| Crystal | System | Functional | Remark | Coating-induced vacuum level shift without band bending [eV] |
|---|---|---|---|---|
| bare monoclinic HfO2(001) | ordered monolayer of the thiol C2H6S (R-SH → RS* + H*, R = ethyl, H* on a surface anion), 2.53 molecules per nm², 2 per cell | BEEF-vdW on rev-vdW-DF2 geometries | this kind of calculation missed its lab check; such changes were mostly too negative | -0.81 |